Calculated properties

Compound; Space group; System; observed; Theory; Remark; Result
Cu2GaAlO4; P-3m1; Si substituting for Ga, 1 in 4; -; revPBE; doubtful: it includes the strain energy of another functional's geometry; substitution energy -0.45 eV
MoAsF; R3m; 2D sheet, 3 layers; -; DFT-LDA; doubtful; electron affinity 5.85 eV
In3GaO6; R3; W substituting for In (site 3 of 3), 1 in 12; -; GGA-PBEsol; doubtful: the moment doesn't fit the electron count, so bands are partly filled on this k-mesh; "net spin moment of the cell 2.016 μB; largest spin moment on one atom 0.795 μB"
Ga3AsSb2; I-4m2; Se substituting for As, 11.1% Se; -; GGA-PBEsol; -; "lattice constant a 4.235 Å; lattice constant c 17.88 Å; mean distance from the doped site to its 4 nearest neighbours 2.620 Å; change in volume per atom 0.700 %"
AlInP2(1 0 0); P-4m2; 18.0 Å film; Al0.5In0.5P (alloy, F-43m): smallest direct gap 2.61 eV (film, 6e+17 carriers per cm³, p-type cladding layer in laser structure, photoreflectance); HSE06@PBE; -; calculated smallest direct gap 2.242 eV
NbTiCN(1 1 0); P4/mmm; 8.8 Å film; -; GGA-PBEsol; doubtful: it includes the strain energy of another functional's geometry; surface energy 1.60 J/m2
A-Ce2O3(0001); -; 5.9 Å film; -; GGA-PBEsol; -; "spin polarisation near the Fermi level 99.20 %; largest spin moment on one atom 0.919 μB"
TaW2; P-3m1; Re at the Ta position, 1 in 9; -; GGA-PBE; -; "lattice constant a 4.543 Å; lattice constant c 2.786 Å; mean distance from the doped site to its 8 nearest neighbours 2.764 Å; change in volume per atom -0.746 %"
TiHfSrBaO6; F-43m; -; -; MACE-MPA-0 (machine-learned potential); -; "shear modulus (Hill average) 97.52 GPa; Young's modulus (Hill average) 244.6 GPa; highest zone-centre vibration of the computed cell 780.2 cm⁻¹; Poisson's ratio (Hill average) 0.254; longitudinal speed of sound in a polycrystal 6.649 km/s; transverse speed of sound in a polycrystal 3.818 km/s"
BiLiO3(11-20); R-3c; 8.2 Å film; -; GGA-PBE; -; "mean distance to the nearest neighbour 1.975 Å; distance between the film's outermost nuclei 7.518 Å; shortest distance between two atoms 1.856 Å"
LaNaOSe(11-20); R3m; 12.0 Å film; -; GGA-PBE; -; surface energy 0.36 J/m2
ZnHgCdTe3; P3m1; neutral vacancy on the Zn sublattice, under -2.4% of biaxial strain in the (0001) plane (on the ordered crystal's own axes), 24-atom cell; -; GGA-PBEsol; -; "mean outward shift of the defect site's first shell of neighbours -0.189 Å; largest shift of a host atom 0.374 Å"
Ge3Si3N8; P-6; C at the N position (next to 1 Ge and 2 Si), 12.5% C; -; GGA-PBEsol; -; "lattice constant a 7.915 Å; lattice constant c 3.034 Å; mean distance from the doped site to its 3 nearest neighbours 1.839 Å; change in volume per atom 2.623 %"
Ga4In3As3Sb4; Cm; neutral vacancy on the In sublattice (next to 4 As), 42-atom cell; -; GGA-PBEsol; -; calculated gap between filled and empty levels 0.000 eV
Bi2Te2Se; R-3m; 2D sheet, 2 layers; -; HSE06@PBE; -; ionization energy 5.19 eV
Al3GaTi4; Pmmm; -; -; MACE-MPA-0 (machine-learned potential); -; volume 16.0 Å³/atom
In2SeS; R3m; 2D sheet, 1 layer; -; PBE0@PBE; -; calculated band gap 3.21 eV
C49 TiSi2(1 0 0); -; 5.3 Å film; -; DFT-LDA; -; surface energy 2.47 J/m2
ZrHfCN(11-20); R3m; 9.8 Å film; -; r²SCAN; -; work function 3.09 eV
WO3; Cmmm; neutral Cu interstitial, under +0.75% of biaxial strain in the (110) plane, 32-atom cell; -; GGA-PBE; -; calculated gap between filled and empty levels 0.000 eV
hcp Ti; -; substitutional Sc, 1 in 36; -; PBE+rVV10L; -; density of states within about 0.4 eV of the Fermi level 1.258 states/eV per atom
cubic perovskite SnBaO3; -; Sr at the Ba position, 1 in 7; -; GGA-PBE; doubtful: it includes the strain energy of another functional's geometry; substitution energy 0.18 eV
B3P2Sb(11-20); P3m1; 5.1 Å film; -; DFT-LDA; -; work function 5.43 eV
MgO(0 0 1); -; 12.6 Å film; surface energy 1.2 J/m² ((001) face, extrapolated to 0 K, cleavage or contact angle); SCAN; doubtful: it includes the strain energy of another functional's geometry; surface energy 1.16 J/m2